crystal  case  method  remark  result
HCHO(a) → CH2(a) + O(a) on Rh(111) precovered with 1.3 hexafluoroacetylacetonato ligands/nm²  1.57 nm² cell, hfac: hexafluoroacetylacetonate  optB88-vdW//rev-vdW-DF2  the same calculation in rev-vdW-DF2 missed its lab check on clean surfaces' barriers  activation energy (Ea) relative to the adsorbed reactant state 1.08 eV; reverse reaction barrier with respect to separately adsorbed products 1.21 eV
MoCl5(ads) → MoCl4(ads) + Cl(ads) on Si-terminated tetragonal MoSi2(112), CH3-precovered at 6.5 nm⁻²  periodic surface cell of 1.24 square nanometres  rev-vdW-DF2  the layer has a lower arrangement that the search missed; the surface itself rearranges; may include a further rebuilding of the surface  molybdenum-chlorine distance in the activated complex (bond being broken) 2.99 angstrom; ν‡ (magnitude of the imaginary frequency, fixed slab) 97 cm⁻¹; net Bader charge on the adsorbate in the activated complex -0.71 e; zero-point energy correction to the forward activation energy -0.01 eV
Si(100)-(2×1):H,NH2 with one of each on every dimer and all NH2 along the same edge of the row  intact adsorbed AlMe2(OiPr), at a coverage of 0.85/nm²  r²SCAN on r²SCAN+rVV10 geometries  -  change in the vacuum energy level from the adsorbate-free to the adsorbate-covered surface 0.62 eV
Ge(100)-(2×1) with coadsorbed OH and H (one pair per dimer, all OH along one edge of the dimer row)  band of the N-C stretch of CH3 bonded to N (mixed with the C-C stretch of CH3 bonded to C; the lower in wavenumber of 2 such; one mode per cell) at the reacting site after the step O-H* + Hf(NEtMe)4 → O-Hf(NEtMe)3* + HNEtMe, slab model with a cell area of 1.3 nm²  DFT (PBEsol)  not checked against measurements; the product may have lower forms; rough, from few k-points  integrated IR absorption intensity per cell, summed over both in-plane polarisations 59 km/mol